DFT results

According to DFT (r2SCAN), a neutral Hf vacancy in HfTa2Nb2C5 in R-3m (40-atom simulation cell, with respect to the elemental phases) has a defect formation energy of 6.66 eV.

At the DFT (r2SCAN) level, a neutral Ge vacancy in Hf5Ge3N in P63/mcm (36-atom simulation cell, with respect to the elemental phases) shows a defect formation energy of 3.59 eV.

According to r2SCAN+rVV10, a neutral Li vacancy in LiLuTe2 in P-3m1 (36-atom cell, from the pure elements) has a defect formation energy of 2.31 eV.

At the DFT-PBEsol level, a neutral Zr vacancy (next to 3 Hf, 12 Zn and 1 Zr) in ordered Hf0.25Zr0.75Zn2 in P3m1 (36-atom simulation cell, with respect to the elemental phases) shows a defect formation energy of 1.99 eV.

According to DFT (r2SCAN), a neutral S vacancy (site 2 of 3) in a sheet of ZnPS3 (30-atom simulation cell, with respect to the elemental phases) has a defect formation energy of 1.51 eV.

At the DFT-PBEsol level, a neutral Li vacancy in Li4Ca3Si2N6 in C2/m (30-atom simulation cell, with respect to the elemental phases) shows a defect formation energy of 2.42 eV.

At the TM level, a neutral Pd vacancy (next to 8 Pd and 4 Pt) in RhPtPd6 in P4/mmm (32-atom cell, from the pure elements) (remark: doubtful: it includes the strain energy of another functional's geometry) shows a defect formation energy of 1.82 eV.

At the hybrid DFT (HSE06) level, a neutral Al vacancy in AlSnS2 in R-3m (28-atom simulation cell, with respect to the elemental phases) (remark: doubtful: it includes the strain energy of another functional's geometry) shows a defect formation energy of 3.25 eV.

At the hybrid DFT (HSE06) level, a neutral Zr vacancy in ZrPd6Au2 in C2/m (36-atom simulation cell, with respect to the elemental phases) (remark: doubtful: it includes the strain energy of another functional's geometry) shows a defect formation energy of 4.74 eV.

At the DFT (r2SCAN) level, a neutral Ga vacancy (next to 4 As) in InGa3NAs3 in Pm (32-atom simulation cell, with respect to the elemental phases) shows a defect formation energy of 1.94 eV.

According to DFT (r2SCAN), a neutral Al-on-Zr antisite in ZrIrCuAl in F-43m (32-atom cell, from the pure elements) has a defect formation energy of 0.41 eV.

According to DFT-PBEsol, a neutral S vacancy (site 2 of 3) in In2Ga2S5Se in C2 (30-atom simulation cell, with respect to the elemental phases) has a defect formation energy of 2.59 eV.

At the hybrid DFT (HSE06) level, a neutral La vacancy in LaTaN2O in Pbcm (40-atom cell, from the pure elements) (remark: doubtful: it includes the strain energy of another functional's geometry) shows a defect formation energy of 10.41 eV.

According to SevenNet-0 (machine-learned potential), neutral antisite Ca on the Cr sublattice in CaCr2B6 in Immm (27-atom simulation cell, with respect to the elemental phases) has a defect formation energy of 3.67 eV.

According to DFT (r2SCAN), a neutral C vacancy in SnSi10C in Pm (48-atom simulation cell, with respect to the elemental phases) has a defect formation energy of -1.01 eV.

At the DFT (LDA) level, neutral antisite Sr on the In sublattice (site 3 of 4) in SrMg2In9 in P4/mmm (24-atom simulation cell, with respect to the elemental phases) (remark: doubtful: it includes the strain energy of another functional's geometry) shows a defect formation energy of -0.87 eV.

At the hybrid DFT (HSE06) level, a neutral H interstitial in La2Pd3Ga4Sn in P-4m2 (30-atom cell, from the pure elements) (remark: doubtful: it includes the strain energy of another functional's geometry) shows a defect formation energy of -0.09 eV.

According to r2SCAN+SOC, neutral antisite Bi on the Sc sublattice in Sc2Sn3Bi in I41/amd (24-atom simulation cell, with respect to the elemental phases) (remark: doubtful: it includes the strain energy of another functional's geometry) has a defect formation energy of 2.93 eV.

According to rVV10, a neutral F interstitial in NbMoSeTe3 in P3m1 (24-atom cell, from the pure elements) has a defect formation energy of -2.52 eV.

At the r2SCAN+SOC level, neutral antisite Ti on the W sublattice in TiWP2 in P-3m1 (36-atom simulation cell, with respect to the elemental phases) shows a defect formation energy of -1.69 eV.

According to hybrid DFT (HSE06), a neutral Pd vacancy (site 2 of 4) in Pd3Bi in Pmma (32-atom cell, Bi-rich growth conditions) (remark: doubtful: it includes the strain energy of another functional's geometry) has a defect formation energy of 0.12 eV.

According to DFT-PBEsol, a neutral Pb vacancy (site 1 of 3) in Mg2Pb3S3Se2 in Cm (30-atom simulation cell, with respect to the elemental phases) has a defect formation energy of 2.12 eV.

According to DFT (r2SCAN), a neutral Cl interstitial in KNa2SbCl6 in R3 (30-atom cell, from the pure elements) (remark: doubtful: it includes the strain energy of another functional's geometry) has a defect formation energy of 0.46 eV.

According to r2SCAN+SOC, a neutral Ba-on-La antisite in BaLaPd2Sb2 in P-3m1 (24-atom cell, from the pure elements) (remark: doubtful: it includes the strain energy of another functional's geometry) has a defect formation energy of 1.15 eV.